sapphire (Al2O3), Ga–N complex (Ga_Al–N_O), charge 0, spin 1/2, about C1 symmetry, nucleus: Al with 5 O at 1.86 to 2.00 Å and 1 N at 1.89 Å, 1.89 Å from the atom with the most spin by PBEsol on HSE06 geometries (remark: the isotropic part lacks core polarization) → isotropic component of the aluminum-27 hyperfine interaction -19.9 MHz, b(²⁷Al) = (A∥ − A_iso)/2 1.31 MHz
wurtzite AlN in P6_3mc, C–Ti complex (C_N–Ti_Al), charge +1, spin 1/2, about C3v symmetry, nucleus: Al with 4 N at 1.89 to 1.90 Å, 4.32 Å from the atom with the most spin, mean of 6 alike by r²SCAN on HSE06 geometries (remark: the isotropic part lacks core polarization) → isotropic component of the aluminum-27 hyperfine interaction -0.23 MHz, b(²⁷Al) = (A∥ − A_iso)/2 0.57 MHz